Computed values

| formula | case | functional | remark | min. d(W–O), adsorbate W to surface O [Å] | min. d(H···F), H-bond with surface O-H as the donor [Å] | largest Δd(W-F) on adsorption [Å] |
|---|---|---|---|---|---|---|
| WF6 adsorbate on non-crystalline Ta2O5 with an areal density of 4.7 OH groups per nm² | coverage 0.79 per nm², intact | r2SCAN+rVV10 | one small patch, and a learned potential made the glass; the surface is metastable, as it has a lower form | 2.06 | 1.79 | 0.080 |